In (101) (I4/mmm)/InGa3N4 (010) (Cm) [wurtzite (11-20)] stack by r2SCAN+rVV10 (remark: this method failed a lab check: work of separation) → separation work 1.31 J/m²
P63/mmc Nd(0001) on P-4m2 InGaP2(100) [zincblende (110)] by r2SCAN+rVV10 (remark: this method failed a lab check: work of separation) → separation work 2.29 J/m²
Ta5Ge3 (101) (I4/mcm)/CuSe2 (010) (Pnnm) stack by r2SCAN+rVV10 → separation work 3.32 J/m², minimum interfacial distance 2.52 Å, Φ(Ta5Ge3) − Φ(CuSe2) -1.25 eV
BaSi2O5 (100) (Pnma)/MgF2 (100) (P42/mnm) stack by r2SCAN+rVV10 → separation work 0.31 J/m², minimum interfacial distance 2.60 Å, potential step due to the interface dipole -0.78 eV
Al (100) (Fm-3m)/WP2 (010) (Cmc21) stack by r2SCAN+rVV10 → separation work 1.67 J/m², minimum interfacial distance 2.35 Å, Φ(Al) − Φ(WP2) -0.75 eV
I4/mmm In(101) on R-3m NaN3(01-12) by r2SCAN+rVV10 (remark: this method failed a lab check: work of separation) → separation work 0.26 J/m²
Ag (111)/polar orthorhombic hafnia-type HfO2 (210) stack by r2SCAN+rVV10 (remark: this method failed a lab check: a work of adhesion's change between two substrates) → ideal work of separation (W_sep) 0.88 J/m², interfacial work of adhesion (bounded above by 2γ of the metal) 0.88 J/m², contact angle θ 107 °
P63/mmc La(0001) on I41md NbP(103) by r2SCAN+rVV10 → separation work 2.95 J/m², minimum interfacial distance 2.81 Å, Φ(La) − Φ(NbP) -1.62 eV
Er2O2Se (0001) (P-3m1)/CsHgF3 (100) (Pm-3m) stack by r2SCAN+rVV10 → separation work 1.50 J/m², minimum interfacial distance 2.10 Å, potential step due to the interface dipole 0.10 eV
TiW (100) (Fd-3m) [bcc (100)]/NaH (100) (Fm-3m) stack by r2SCAN+rVV10 (remark: this method failed a lab check: work of separation) → separation work 1.10 J/m²
Fm-3m Cs2TeCl6(111) on R-3m CdCl2(0001) by r2SCAN+rVV10 → separation work 0.21 J/m², minimum interfacial distance 3.66 Å, potential step due to the interface dipole -0.04 eV
P21/c Bi2O3(010) on R-3m GeSb2Te4(0001) by r2SCAN+rVV10 → separation work 0.27 J/m², minimum interfacial distance 3.09 Å, potential step due to the interface dipole -0.20 eV